Calculated properties

Formula & Space group & System & Method & Remark & EA [eV] & experiment \\
\hline
Bi1 Sb1 Te3 & No. 12 & two-dimensional crystal, 1L & r²SCAN+rVV10 & - & 4.21 & - \\
S1 Te1 Ti1 & - & neutral Ti vacancy defect in a sheet, with +3% equibiaxial in-plane strain applied to a 36-atom cell & r²SCAN+D3(BJ)-ATM & doubtful & 5.34 & - \\
CsGaS$_{2}$-mC16 & - & (001) slab, 8.3 Å thin film & HSE06 & - & 2.32 & - \\
Mg2 S1 Se1 & No. 160 & (11$\bar{2}$0) slab, 6.2 Å thin film & PBEsol+D3(BJ) & - & 3.07 & - \\
gallium antimonide GaSb & - & (110) slab, 10.8 Å thin film & PW91 & - & 4.05 & electron affinity 4.06 eV (single crystal, (110) face, photoelectric threshold minus gap) \\
Ga2 S1 Se1 & - & neutral Ga vacancy defect (next to 1 Ga, 2 S and 1 Se) in a sheet, 36-site supercell & PBE+D3 & doubtful & 5.63 & - \\
orthorhombic tridymite (SiO2) & C2221 & (110) surface, 4.4 Å film & PBEsol & - & 2.89 & SiO2 (phase not stated): electron affinity 0.9 eV \\
gallium aluminum arsenide Ga$_{3}$AlAs$_{4}$ & No. 156 & (11$\bar{2}$0) slab, 4.0 Å thin film & WC & - & 3.66 & - \\